| crystal | space group | system | functional | remark | result |
|---|---|---|---|---|---|
| tetragonal Ca2InGa3Al4 | P-4m2 | neutral Al antisite on the Ga site (4-fold site), periodic cell with 40 atoms | DFT (PBEsol) | - | N(E) within ~0.4 eV of EF 0.305 states/eV per atom |
| monoclinic Hf3GeO8 | P2/m | neutral Ge antisite on the Hf site (site 2 of 2), 24-atom simulation cell, with respect to the elemental phases | vdW-DF-cx | doubtful: it includes the strain energy of another functional's geometry | E_form 6.35 eV |
| TiSn4S5Se5 | - | isolated sheet | r2SCAN+rVV10 | - | calculated widest gap in the density of states around EF 0.517 eV; calculated highest occupied to lowest unoccupied eigenvalue gap 0.517 eV |
| orthorhombic Hf2TiNi4Ge4 | Immm | - | optB88-vdW | - | N(E) within ~0.4 eV of EF 0.458 states/eV per atom |
| Na3Li2RuO4 | C2 | - | hybrid DFT (HSE06) | - | average volume per atom 13.1 Å³ per atom |
| cubic YScAuAg(110) surface | F-43m | slab thickness = 4.9 Å | hybrid DFT (HSE06) | - | workfunction 3.37 eV |
| tetragonal Pd8In | I4/mmm | - | DFT (PBEsol) | - | N(E) within ~0.4 eV of EF 1.119 states/eV per atom; Voigt–Reuss–Hill shear modulus 55.23 GPa; Hill-averaged Young's modulus 151.2 GPa; C11 286.4 GPa; C12 116.5 GPa; C13 171.1 GPa |
| monoclinic SrAgCrTe3(001) surface | P2_1/m | slab thickness = 9.4 Å | DFT (r2SCAN) | - | net magnetization 0.51 Bohr magnetons per atom |